* pristine NiSi(010) in the Pnma setting with b as the smallest lattice parameter, surface Ni atom (bonded to H and 4 Si, and to Si of the adsorbate; 0.1 Å above the adsorbate-free surface's top heavy atom) beside reacted SiH3Cl (split into SiH3 (on Ni and Si) and Cl (on Si)), θ = 0.89 nm⁻²: r2SCAN ΔSCF on r2SCAN+rVV10 geometries (remark: its lab check passed, but had no case like this; the thin slab distorts; the surface is metastable, as it has a lower form; its calibration, in a metal, may not carry over; other products may be lower) binding energy Eb of the nickel 2p3/2 level with respect to the Fermi energy after calibration to one experimental line 853.27 eV
* bare NiAl (110) substrate, surface Ni atom (bonded to 6 Al and 4 Ni, and to Br of the adsorbate; 0.2 Å below the adsorbate-free surface's top heavy atom; one of 2 alike) beside reacted HBr (split into Br (on Al and Ni) and H (on Ni)), θ = 1.08 nm⁻²: PBEsol ΔSCF on r2SCAN+rVV10 geometries (remark: its lab check passed, but had no case like this; other products may be lower) binding energy Eb of the nickel 2p3/2 level with respect to the Fermi energy after calibration to one experimental line 852.52 eV, Ni 2p3/2 relative binding energy (substrate line set to zero) -0.35 eV